Within DFT (r2SCAN), Al substituting for Rh at the Σ5 (310)[001] symmetric tilt grain boundary in RhAl with the CsCl structure (substituting on the most open Rh site, one antisite atom per 0.84 nm²) (remark: not checked against measurements) is found to have a segregation energy from substitutional solution in the RhAl bulk (negative when the solute is bound) of -1.38 eV. Within DFT (r2SCAN), substitutional S on Rh sites at the RhAl(110)/O-terminated α-quartz SiO₂(0001) coincidence interface (substitution at the most open Rh site, coverage one solute per 1.25 nm², 10 and 6 surface cells matched, relative rotation 0°, SiO₂ strained 0.9% and -1.1%) (remark: not checked against measurements; an idealized interface, with no sites tried inside the SiO2; the partner has distorted) is found to have a segregation energy from substitutional solution in the RhAl bulk (negative when the solute is bound) of -6.01 eV.